Compound, Symmetry, Theory, Result
MgNi2-type Mg2Th, -, r²SCAN, mean Bader atomic volume of thorium 41.9 Å3; mean Bader atomic volume of magnesium 17.0 Å3
Co16Ta6Ge7, Fm-3m, r²SCAN, mean Bader atomic volume of tantalum 15.0 Å3; mean Bader atomic volume of cobalt 11.5 Å3; mean Bader atomic volume of germanium 12.8 Å3
RhHg2AgF8, P2/m, r2SCAN+rVV10, mean Bader atomic volume of silver 18.5 Å3; mean Bader atomic volume of mercury 17.7 Å3; mean Bader atomic volume of rhodium 11.7 Å3; mean Bader atomic volume of fluorine 12.1 Å3
PaRbCs2F8, I-4m2, r²SCAN, mean Bader atomic volume of cesium 35.0 Å3; mean Bader atomic volume of rubidium 26.9 Å3; mean Bader atomic volume of protactinium 14.9 Å3; mean Bader atomic volume of fluorine 16.0 Å3